First-principles data

ZrGeO₄ in P4/nbm | r²SCAN (remark: doubtful: the cell and its end members may not have kept one structure) | energy relative to the composition-weighted average of GeO₂ and ZrO₂ in their Pbcn forms: -15.34 meV/atom